First-principles data

With DFT-r2SCAN, we obtain for tetragonal TiNb₂Ir in P4₂/mmc a Fermi-level DOS including spin-orbit effects of 0.55 per eV per atom and an atomization energy per atom with SOC of 6.50 eV/atom.
Calculations on TmTiO3Cl in C2/m with DFT-r2SCAN yield an average Bader volume of Tm of 12.8 Å³, an average Bader volume of Ti of 7.0 Å³, an average Bader volume of O of 13.5 Å³ and an average Bader volume of Cl of 26.5 Å³.
Calculations on Tl5Cu14Se10 in C2/m with DFT-r2SCAN yield a formation energy of -0.26 eV/atom.
With DFT-r2SCAN, we obtain for rhombohedral Sc₃AlO₆ in R3̄ an Al–O nearest-neighbor distance of 1.90 Å and a Sc–O nearest-neighbor distance of 2.05 Å.
Calculations on ZnGa4Al5 in Pmmm with DFT-r2SCAN yield an optical reflectivity R at 450 nm of 93 %, an optical reflectivity R at 550 nm of 93 %, an optical reflectivity R at 633 nm of 92 % and an optical reflectivity R at 650 nm of 92 %.
Calculations on monoclinic SrPt₃Au₉ in C2/m with DFT-r2SCAN yield an unscreened plasma energy of the conduction electrons of 4.22 eV, a lowest principal unscreened plasma frequency of 3.67 eV, a plasmonic quality factor −ε1/ε2 at 633 nm of 0.18, an αs (opaque sample) of 40 %, a visible light transmission (VLT) through a 10 nm film of 25 % and a spectral width of the hyperbolic regime of 0.00 eV.
Calculations on monoclinic Sr₂ZnGa₂ in C2/m with DFT-r2SCAN (remark: metallic, and in good metals electrons carry most of the heat) yield a bulk/shear modulus ratio of 1.63, a compressional wave velocity of 3.76 km/s, a transverse elastic wave velocity vt of 2.19 km/s, a vm of 2.42 km/s, a θ_Debye of 243 K and a κL,min of 0.51 W/(m K).
With r2SCAN+rVV10, we obtain for C8H4N2 in P21/c a C11 of 16.3 GPa, a C12 of 13.5 GPa, a C13 of 8.2 GPa, a C22 of 34.9 GPa, a C23 of 9.0 GPa and a C33 of 16.1 GPa.
With DFT-r2SCAN, we obtain for hexagonal SrYPd₄In₂ in P6̄m2 an interband imaginary permittivity ε″ at 0.5 eV of 91, an interband imaginary permittivity ε″ at 0.75 eV of 33, an interband imaginary permittivity ε″ at 1 eV of 14, an interband imaginary permittivity ε″ at 1.25 eV of 8.2, an interband imaginary permittivity ε″ at 1.5 eV of 7.8 and an interband imaginary permittivity ε″ at 2 eV of 9.0.
When SiC (3C, F-43m) is measured, the smallest direct gap is 6.0 eV (298 K). When SiC (4H, P63mc) is measured, the band gap is 3.26 eV (below 5 K). Calculations on 10H-silicon carbide in P3m1 with DFT-HSE06 yield a calculated direct band gap of 4.12 eV and a calculated band-gap energy (incl. SOC) of 2.90 eV.
Calculations on thiospinel CoRh₂S₄ with DFT-r2SCAN yield an electron effective mass m* of 1.00 m_e.
With DFT-HSE06, we obtain for monoclinic Sr₃CaBr₆Cl₂ in C2/m a calculated direct band gap of 5.79 eV and a calculated band-gap energy (incl. SOC) of 5.71 eV.